First-principles data

gas-phase reaction InH2(OEt) → InH + EtOH by ωB97M(2)//PBE0-D3(BJ) (remark: not checked against measurements) => ΔrH(298 K) 43.6 kJ mol⁻¹
the gas-phase dissociation RuH2(CO)2 → RuH(CO)2 + H by CCSD(T)//ωB97X-D3(BJ) (remark: not checked against measurements) => bond dissociation energy (BDE) at 0 K 3.02 eV
a-InGaZnO (In:Ga:Zn = 3:1:2), O atom (bonded to 4 In; 3.47 Å from the defect) at an O vacancy holding two H (charge +2; as one H on metal and a hydroxyl; the missing O was bonded to 1 In, 1 Ga and 2 Zn; nearest metals Zn at 1.7 Å, Ga at 2.0 Å, Zn at 2.1 Å, In at 3.0 Å and Ga at 3.4 Å) by HSE06 on r2SCAN geometries (remark: such values missed their lab check; a learned potential made the glass; includes a lasting rearrangement of the glass) => ¹⁷O C_Q 2.54 MHz
hydrogenated amorphous silicon carbon nitride (SiCN:H) with 39 at.% H (model composition Si36N22C28H54), reaction Si-CH3 + H2 → Si-H + CH4 of one molecule with one Si-CH3 bond, one bond chosen for product stability, 1.85 Å long, coordination 2 N + 2 C at the attacked Si and 3 H + 1 Si at the leaving C, angles to the bond at that C 108°, 110°, 114° by rev-vdW-DF2 on r2SCAN+rVV10 geometries (remark: barely checked against measurements; the glass is a bond-switching model; other bonds change too; probably about 0.2 eV too low, to judge by coupled cluster on molecules) => reaction barrier measured from the free molecule and the empty glass 2.77 eV, barrier height from the molecule's lowest-energy configuration adjacent to the bond 2.80 eV
hydrolytic cleavage of the silicon–oxygen bond of the SiO2 model compound SiF3-OSi(OH)2F by H3O⁺ in aqueous acid, with 3 extra explicit water molecules and 1 M etchant, via an associative route other than the lowest route identified by ωB97M-V/C-PCM//B3LYP-D4 (remark: this method missed its lab check; probably too high, as the hydronium must stay beside the bond) => Gibbs free energy of activation ΔG‡ at 25 °C for the greatest climb from the reactants or any previously reached minimum 80.3 kJ mol⁻¹
antipolar orthorhombic (Pbca) Hf0.5Zr0.5O2 doped with 6.25 cat.% Ce, Hf15Zr15Ce2O64 SQS supercell, one configuration, matched to the polar phase's (111) plane at -3% biaxial strain, own lowest-energy orientation by r2SCAN+rVV10 => O effective coordination number 3.4, mean bond length of oxygen atoms 2.125 Å
adsorbed Mo(CO)2 on Mo(110) by rev-vdW-DF2 => shortest Mo_ads–Mo_surf distance 2.44 Å, minimum bond length from adsorbed-species carbon to surface molybdenum 2.12 Å, minimum bond length from adsorbed-species oxygen to surface molybdenum 2.08 Å, Mo–C bond length in the adsorbate 2.10 Å, C–O bond length in the adsorbate 1.31 Å
amorphous HfO2 bearing 6.7 OH groups per square nanometer, C atom (bonded to 3 H and C; the higher in binding energy of 2 such) of intact adsorbed iPrOH, adsorption density 0.84 nm⁻² by HSE06 ΔSCF on r2SCAN+rVV10 geometries (remark: its lab check passed, but had no case like this; one small patch, and a learned potential made the glass) => C 1s XPS binding energy referred to the vacuum level of the surface before adsorption and calibrated to a single measured peak 289.92 eV
gas-phase reaction YCp2(NEtMe) → YCp2 + NEtMe by a collision-limit estimate on CCSD(T)//PBE0-D3(BJ) (remark: not checked against measurements; the program warned about an electronic state) => log10 of the upper limit to the high-pressure-limit rate constant (s⁻¹) at 200 °C -19.2, log10 of the upper limit to the high-pressure-limit rate constant (s⁻¹) at 300 °C -12.3, log10 of the upper limit to the high-pressure-limit rate constant (s⁻¹) at 400 °C -7.5
bare Ru(0001), reaction Ru(EtCp)(NC4H4) → C11H12NRu* + H* (by C-H scission; Ru(EtCp)(NC4H4) = (ethylcyclopentadienyl)(pyrrolyl)ruthenium) at a full inhibitor layer of acetylacetone (enol) (bound by Hacac → C5H7O2* + ½ H2; 2.5 per nm²), 1.57 nm² cell by rev-vdW-DF2//r2SCAN+rVV10 (remark: not checked against measurements; a spectator ligand has slipped on or left its metal; an unconfirmed saddle; other bonds change too; the inhibitors move aside, over an unknown barrier; the top may be a constrained point on the way into the layer) => transition-state energy relative to the separated reactants 1.28 eV, ΔE‡ (from the adsorbed state) 2.10 eV, change in transition-state energy due to the inhibitor (inhibited − uninhibited, most favorable site on each) 4.34 eV
SiCl4 adsorbed on Co/Si-terminated CoSi2(110) by rev-vdW-DF2 => maximum Cl-Si bond length within the adsorbate 2.05 Å
Ta4N5 (I4/m), Co migration by the interstitial mechanism by RPBE on r2SCAN geometries (remark: not checked against measurements; a lower path may be missing) => migration barrier in all three dimensions 4.12 eV, dissolution energy of Co at the rate-limiting saddle point (reference: bulk cobalt) 6.45 eV
wurtzite ZnO doped with In (12.5% of cation sites), charge-compensated by cation vacancies (6.25% of cation sites), fully relaxed, single Zn39In6O48 SQS by r2SCAN+rVV10 (remark: this method missed its lab check) => ordinary component of the high-frequency dielectric tensor, E ⊥ c 4.46, high-frequency dielectric constant parallel to the c axis 4.51
reaction SnF2Cl2(g) + e⁻ → SnF2Cl(g) + Cl⁻(g) by CCSD(T)//ωB97X-D3(BJ) (remark: not checked against measurements) => 0 K thermochemical threshold energy 0.10 eV
amorphous In-Ga-Zn oxide (In:Ga:Zn = 1:1:4), O atom (bonded to 2 Ga and 1 Zn; 3.30 Å from the defect) at an O vacancy holding one H (charge +1; as H on metal; the missing O was bonded to 1 In, 1 Ga and 2 Zn; nearest metals Ga at 1.9 Å, Zn at 2.0 Å, In at 2.5 Å, Zn at 2.6 Å and Zn at 3.3 Å) by r2SCAN meta-GGA (remark: not checked against measurements; a learned potential made the glass; without the cell's charged background, about 0.2 eV higher per unit of positive charge; with the core hole its sign may differ) => ΔE_B(O 1s, initial state) with respect to the pristine-film O average 0.21 eV, O 1s binding energy shift in the initial-state approximation, relative to the same atom without the defect 0.12 eV
L12 Al3Li(111) under a thin melt-quenched Al2O3 layer, layer of 50 atoms per nm², mean of 2 samples, 111 Å² surface cell by r2SCAN meta-GGA (remark: not checked against measurements; a learned potential made the layer) => fraction of reflected electrons with conserved in-plane wavevector 0.32, R_inter (fraction of electrons reflected into another band) 0.53